Simulation summary

Li(110) on TiN(001) (rock salt structure) by r²SCAN+rVV10 => work of separation 1.76 J/m², work of adhesion (at most twice the metal's surface energy) 1.10 J/m², contact angle 0 degrees, spacing 1.98 Å
Pr2O3(0001) (P-3m1) deposited on LaNbO4(22-1) (C2/c) by r²SCAN+rVV10 => work of separation 1.81 J/m², shortest distance across 2.14 Å, interface dipole -0.641 eV
Cr2O3(10-11) (R-3c) deposited on KNdTe2(10-14) (R-3m) by r²SCAN+rVV10 => work of separation 1.12 J/m², shortest distance across 2.19 Å, interface dipole 0.462 eV
AlN(10-10) (P6_3mc) contacted by HfSi2(010) (Cmcm), lattice match 2 by r²SCAN+rVV10 with HSE06 band edges (remark: this method failed a lab check: a barrier's change between two metals on one substrate) => electron barrier 2.43 eV, hole barrier 3.21 eV
AlInAs2(001) (P-4m2) [zincblende (100)] deposited on Sr3P4(110) (Fdd2) by r²SCAN+rVV10 => work of separation 0.937 J/m², shortest distance across 2.49 Å, interface dipole 1.60 eV
MnTe(0001) (P6_3/mmc) contacted by Pd(111) (Fm-3m) by r²SCAN+rVV10 with HSE06 band edges (remark: this method failed a lab check: a barrier's change between two metals on one substrate) => electron barrier 0.949 eV, hole barrier 0.116 eV
TiS3 monolayer in contact with IrO2(110) by r²SCAN+rVV10 (remark: the sheet didn't stay whole) => unrelaxed work of separation 1.27 J/m², spacing 1.99 Å, work function of the contact 6.00 eV, change of vacuum level on adding the sheet -1.15 eV
GaAs0.8125Sb0.1875/Al0.75Ga0.25As interface, strained to GaAs (001) by HSE06 with spin–orbit coupling => electron barrier from the first layer into the second 0.227 eV, hole barrier from the first layer into the second 0.745 eV, theoretical first layer's gap 0.989 eV, theoretical second layer's gap 1.96 eV
NbRu(101) (P4/mmm) deposited on TbMg(110) (Pm-3m) by r²SCAN+rVV10 => work of separation 3.14 J/m², shortest distance across 2.72 Å, contact potential 0.858 eV
bilayer with GeSe on top of MoSi2N4 by r²SCAN+rVV10 => binding energy 18.9 meV/Å², spacing 3.33 Å, interface dipole 0.199 eV
TiAl3(101) (I4/mmm) deposited on GeTe(11-20) (R3m) by r²SCAN+rVV10 => shortest distance across 2.46 Å, interface dipole 0.0414 eV
SnS monolayer in contact with Ir(111) by r²SCAN+rVV10 (remark: the sheet didn't stay whole) => unrelaxed work of separation 2.03 J/m², spacing 2.35 Å, work function of the contact 5.61 eV, change of vacuum level on adding the sheet -1.53 eV